First-principles data

Formula & Symmetry & Functional & Remark & Mean spacing of neighbouring layers [Å] \\
\hline
BiSbTe3 & C2/m & PBE+D3(BJ) & - & 10.03 \\
NiPS$_{4}$ & C2/m & rVV10 & - & 5.904 \\
WCu$_{2}$S$_{2}$Se$_{2}$ & P2 & PBE+D3(BJ) & - & 5.245 \\
AgCrP2Se6 & C2 & rev-vdW-DF2 & - & 6.676 \\
Ga$_{6}$SeS$_{5}$ & Cm & PBE+D3(BJ) & - & 7.748 \\
NiPS$_{3}$ & C2/m & PBE+D3(BJ) & not the ground state & 6.163 \\
Mo$_{2}$S$_{3}$Se & Pm & r²SCAN+D3(BJ) & - & 6.235 \\
BiSbSeTe2 & C2/m & PBE+D3(BJ) & - & 9.842 \\